First-principles data

Compound & Symmetry & System & Theory & Remark & D(E) averaged from about 0.4 eV below to about 0.4 eV above E$_F$ [states/eV per atom] \\
\hline
rock-salt lutetium monosulfide & Fm-3m & Cl at the S position (Cl$_{S}$), 12.5% Cl-doped & HSE06 & doubtful: the k-mesh, or the interpolation on it, may be too coarse & 0.357 \\